Task: estimate the RPBE on r²SCAN geometries result for Ti-site B in amorphous TiSi (average over sites) (remark: not checked against measurements; a learned potential made the glass; some hops differ from the host atom's; only 2 sites gave a value; sites were chosen for an easy hop of the host's atom).
Answer: binding energy to a neighboring Ti vacancy (positive = attractive) 0.40 eV and vacancy-hop activation energy relative to Ti self-diffusion (migration barrier difference minus binding energy) -0.17 eV

Q: What does PBEsol on r²SCAN geometries give for Ti-site Ag in amorphous Ti47N33O20 (average over sites) (remark: not checked against measurements; a learned potential made the glass; some hops don't start from their lowest state; some hops differ from the host atom's; only 2 sites gave a value; sites were chosen for an easy hop of the host's atom)?
A: The binding energy to a neighboring Ti vacancy (positive = attractive) is -0.27 eV.